Computed values

compound, case, functional, remark, "d(Se-Si) of the new bond, product [Å]", "d(H-Si) of the new bond, product [Å]"
2×1 reconstruction of the clean Si(001) surface, "reaction H2Se(g) → SeH* + H* (dissociative adsorption) at neighbouring atoms of two dimers in one row (bare Si and bare Si), 2.36 nm² surface cell", r²SCAN+rVV10, "a state with two lone dangling bonds may have a lower, spin-polarized form", 2.30, 1.49